compound & space group & method & result \\
\hline
rhombohedral FeAuF₆ & No. 148 & r²SCAN+U & rms atomic displacement of iron per Cartesian direction at 298 K 0.082 Å; rms atomic displacement of gold per Cartesian direction at 298 K 0.079 Å; rms atomic displacement of fluorine per Cartesian direction at 298 K 0.119 Å \\
cubic RbY₃F₁₀ & No. 225 & r2SCAN meta-GGA & rms atomic displacement of rubidium per Cartesian direction at 298 K 0.117 Å; rms atomic displacement of yttrium per Cartesian direction at 298 K 0.069 Å; rms atomic displacement of fluorine per Cartesian direction at 298 K 0.103 Å \\
orthorhombic Y₂Ni₂In & No. 65 & r2SCAN meta-GGA & rms atomic displacement of yttrium per Cartesian direction at 298 K 0.086 Å; rms atomic displacement of nickel per Cartesian direction at 298 K 0.095 Å; rms atomic displacement of indium per Cartesian direction at 298 K 0.098 Å \\
orthorhombic Ga₅P₃Se₃ & No. 25 & r2SCAN meta-GGA & rms atomic displacement of gallium per Cartesian direction at 298 K 0.091 Å; rms atomic displacement of phosphorus per Cartesian direction at 298 K 0.083 Å; rms atomic displacement of selenium per Cartesian direction at 298 K 0.099 Å \\
rhombohedral ZnInPS & No. 160 & r2SCAN meta-GGA & rms atomic displacement of zinc per Cartesian direction at 298 K 0.114 Å; rms atomic displacement of indium per Cartesian direction at 298 K 0.101 Å; rms atomic displacement of phosphorus per Cartesian direction at 298 K 0.096 Å; rms atomic displacement of sulfur per Cartesian direction at 298 K 0.096 Å \\
monoclinic Sr₃TeO₆ & No. 14 & r2SCAN meta-GGA & rms atomic displacement of strontium per Cartesian direction at 298 K 0.087 Å; rms atomic displacement of tellurium per Cartesian direction at 298 K 0.058 Å; rms atomic displacement of oxygen per Cartesian direction at 298 K 0.101 Å \\
rhombohedral Ba₃Cr₂S₆ & No. 167 & r2SCAN meta-GGA & rms atomic displacement of barium per Cartesian direction at 298 K 0.100 Å; rms atomic displacement of chromium per Cartesian direction at 298 K 0.082 Å; rms atomic displacement of sulfur per Cartesian direction at 298 K 0.093 Å \\
ThIrGa & P-62m & r2SCAN meta-GGA & rms atomic displacement of thorium per Cartesian direction at 298 K 0.073 Å; rms atomic displacement of iridium per Cartesian direction at 298 K 0.081 Å; rms atomic displacement of gallium per Cartesian direction at 298 K 0.082 Å \\
BaS3 & P21212 & r²SCAN+rVV10 & rms atomic displacement of barium per Cartesian direction at 298 K 0.118 Å; rms atomic displacement of sulfur per Cartesian direction at 298 K 0.128 Å \\
trigonal V₅S₆ & No. 163 & r2SCAN meta-GGA & rms atomic displacement of vanadium per Cartesian direction at 298 K 0.075 Å; rms atomic displacement of sulfur per Cartesian direction at 298 K 0.073 Å \\
RhSnS & P21/c & r2SCAN meta-GGA & rms atomic displacement of rhodium per Cartesian direction at 298 K 0.060 Å; rms atomic displacement of tin per Cartesian direction at 298 K 0.070 Å; rms atomic displacement of sulfur per Cartesian direction at 298 K 0.070 Å \\
rhombohedral CaMgIn₄S₈ & No. 160 & r2SCAN meta-GGA & rms atomic displacement of calcium per Cartesian direction at 298 K 0.127 Å; rms atomic displacement of magnesium per Cartesian direction at 298 K 0.132 Å; rms atomic displacement of indium per Cartesian direction at 298 K 0.120 Å; rms atomic displacement of sulfur per Cartesian direction at 298 K 0.115 Å \\
antiperovskite Sc3InN & Pm-3m & r2SCAN meta-GGA & rms atomic displacement of scandium per Cartesian direction at 298 K 0.070 Å; rms atomic displacement of indium per Cartesian direction at 298 K 0.072 Å; rms atomic displacement of nitrogen per Cartesian direction at 298 K 0.067 Å \\
tetragonal K₂WBr₆ & No. 87 & r²SCAN+U+rVV10 & rms atomic displacement of potassium per Cartesian direction at 298 K 0.202 Å; rms atomic displacement of tungsten per Cartesian direction at 298 K 0.130 Å; rms atomic displacement of bromine per Cartesian direction at 298 K 0.165 Å \\
orthorhombic HgZnS₂ & No. 26 & r2SCAN meta-GGA & rms atomic displacement of mercury per Cartesian direction at 298 K 0.162 Å; rms atomic displacement of zinc per Cartesian direction at 298 K 0.126 Å; rms atomic displacement of sulfur per Cartesian direction at 298 K 0.117 Å \\
MgZrNi2Sb2 & I-42d & r2SCAN meta-GGA & rms atomic displacement of magnesium per Cartesian direction at 298 K 0.090 Å; rms atomic displacement of zirconium per Cartesian direction at 298 K 0.063 Å; rms atomic displacement of nickel per Cartesian direction at 298 K 0.072 Å; rms atomic displacement of antimony per Cartesian direction at 298 K 0.066 Å \\